[r²SCAN+rVV10] Cd11Zn4PtTe16 in I-42m, #121: shear modulus G = 16 GPa, Young's modulus = 42 GPa
[r²SCAN+rVV10] RbSc3S4 in P63/mmc: formation energy from the elements = -2.1 eV atom⁻¹
[RPBE] Zr6NiGa2 (11-20) in P-62m, #189: RPBE ΔE_ads(*O) = -3.357 eV
[r²SCAN+rVV10] Cu2CdGeTe4 in Pmn21, #31: mass density = 6.06 g cm⁻³, E_hull (compound itself excluded from the hull) = 20 meV atom⁻¹, atomisation energy per atom = 3.15 eV atom⁻¹; vs measured: Cu2CdGeTe4 (stannite, I-42m): density = 6.12 g/cm³ (300 K, X-ray)
[r²SCAN] Sr2MgWO6 in P21/c, #14: net magnetic moment μ = 0.0 μB per atom
[HSE06 with spin-orbit coupling where it matters, averaged at 300 K, over all directions] Cu2ZnSnTe2Se2 in C2, carriers: holes: avg. mh* at the HSE06 level = 0.38 m_e
[r²SCAN] ScZrN2 in P4/mmm, #123: r2SCAN resistivity of a square wire of width 8 nm at room temperature = 19.8 μΩ cm
[r²SCAN] BaNi2Ge (001) in Pmmn, #59, NM calculation: surface energy γ = 0.5 J m⁻²
[r²SCAN] TbPdSb2 in P4/nmm, #129: mean atomic volume = 24 A^3/atom
[r²SCAN+rVV10] In2SiSe in I-42d, (110) surface: surface energy γ = 0.7 J m⁻²
[r²SCAN] ScHfSb in I4/mmm, #139: mean atomic volume = 23 A^3/atom
[r²SCAN] BeGa2S4 in I-4, #82: formation energy from the elements = -0.9 eV atom⁻¹
[an optimally tuned hybrid (PBE-based, with a spin-orbit correction)] Cs2AgVS4 in Fddd, #70: calculated energy difference ΔEg between the smallest direct and fundamental band gaps using the optimally tuned (OT) hybrid = 0.19 eV
[r²SCAN] Gd2MgO4 in Pnma, #62: largest site-resolved magnetic moment = 6.85 μ_B, magnetic polarization J = 0.00 T, magnetic energy difference ΔE = E_other − EFM (lowest-energy other order) = -4 meV per magnetic atom
[HSE] Ca5V3O12 in Pnma, #62: calculated bandgap = 0.0 eV
[HSEsol] Mg2ZnO3 in Cmc21, #36: formation energy from the elements = -2.4 eV atom⁻¹
[r²SCAN] MnCo3Ge2 in P-3m1, #164: mass density = 8.89 g cm⁻³, E_hull (compound itself excluded from the hull) = 52 meV atom⁻¹, atomisation energy per atom = 4.36 eV atom⁻¹, N(EF) = 0.30 per eV per atom
[r²SCAN] monoclinic Ga2S3 in Cc, interstitial Fe: change in cell volume induced by one extra iron atom = 12.5 Å^3, ΔM_tot of the cell on adding one Fe atom = 2.14 μ_B
[r²SCAN] LiGdO2 in Pnma: min. optical phonon freq. (Γ point) = 56 cm-1
[r²SCAN+rVV10, against HSE06's band edges] zinc-blende MgSe in F-43m, #216, Os at the Mg position (Os_Mg): donor depth below Ec = 1.76 eV, EA − EV = 3.01 eV, energy separation between the deepest defect level and the nearest band edge = 1.76 eV
[r²SCAN] ZnMo2O7 in P21, #4: mass density = 3.39 g cm⁻³, E_hull (compound itself excluded from the hull) = 52 meV atom⁻¹, atomisation energy per atom = 5.23 eV atom⁻¹
[r²SCAN] Mg5Zn2 in Ibam, #72, H interstitial (H_i) (remark: in a cell of 14 atoms): binding energy of an extra hydrogen atom to the host lattice = -0.22 eV, change in cell volume induced by one extra hydrogen atom = 3.4 Å^3
[r²SCAN] α-Ta5Si3 (111) in I4/mcm, #140: work function Φ = 4.3 eV
[r²SCAN+rVV10] TlLa5Se8 in I-4, #82, neutral vacancy on the La sublattice (V_La), under lanthanum-rich conditions: E_form = 7.2 eV
[r²SCAN] Tb2MgGa2 in P4/mbm, #127: bulk modulus = 67 GPa
[a fit to the RPA's screening (on r²SCAN's bands)] Cd2ZnS3 in Cc: screening wave vector = 1.25 Å⁻¹
[r²SCAN] Ni2HfSi (101) in Pnma, #62 (remark: on (101), S nearest to Hf and Ni, H to Si): energy barrier for H2S dissociation from the molecularly adsorbed state (r²SCAN) = 0.20 eV, r2SCAN transition-state energy for H2S dissociation = -0.806 eV
[r²SCAN] Mg8Cd15ZnS24 in P1, (010) surface: surface energy γ = 0.5 J m⁻²
[r²SCAN] Pb2MgO3 in Pnma, #62: mass density = 7.90 g cm⁻³, E_hull (compound itself excluded from the hull) = 91 meV atom⁻¹, atomisation energy per atom = 4.36 eV atom⁻¹
[r²SCAN] Li3GdS3 in P-31m, #162: largest site-resolved magnetic moment = 6.96 μ_B, magnetic polarization J = 0.00 T, magnetic energy difference ΔE = E_other − EFM (lowest-energy other order) = -2 meV per magnetic atom
[r²SCAN] SrMgSn in Pnma, #62: mass density = 4.31 g cm⁻³, E_hull (compound itself excluded from the hull) = -76 meV atom⁻¹, atomisation energy per atom = 2.92 eV atom⁻¹, N(EF) = 0.02 per eV per atom
[r²SCAN] Hf3Ni7 (01-1) in P-1, #2, NM calculation: work function Φ = 4.3 eV